Simulation summary

rev-vdW-DF2 predicts that Ta(CH<sub>3</sub>OH)(CH<sub>3</sub>O)<sub>3</sub>N* on the N-terminated ε-TaN(10-11) surface has a shortest bond from adsorbate Ta to surface N of 2.09 Å, a shortest bond from adsorbate Ta to surface Ta of 2.94 Å, a shortest bond from adsorbate O to surface Ta of 2.07 Å, a shortest bond from adsorbate N to surface Ta of 2.02 Å, a longest Ta-O bond length within the adsorbate of 2.21 Å and a longest C-O bond length within the adsorbate of 1.45 Å.
r2SCAN+rVV10 predicts that TaCl<sub>5</sub>/a-Si<sub>3</sub>N<sub>4</sub> (4.3 NH<sub>2</sub> nm⁻², 4.3 NH nm⁻²) (adsorbed as the whole molecule, 0.86 per square nanometre) (remark: one small patch, and a learned potential made the glass; the surface is metastable, as it has a lower form; a bond of the surface opens) has a shortest bond from adsorbate Ta to surface N of 2.02 Å, a shortest hydrogen bond (N-H···Cl, from the surface's H to the acceptor) of 2.17 Å and a largest change in Ta-Cl bond length on adsorption of 0.160 Å.